cubic AlTi3C [#221] (+2.4% biaxial strain in the (001) plane) was studied in mBEEF, where its N(E) within ~0.2 eV of EF equals 0.641 states/eV per atom, its strain-induced change in total energy equals 16.77 meV per atom and its ⟨σ∥⟩ (tension positive) equals 7.342 GPa.

Within r²SCAN, AgB [P-3m1] (on the lattice of PtB) is found to have an avg. NN distance rNN of 1.949 Å and a ⟨d⟩ from the Ag site to its 4 NNs of 2.338 Å.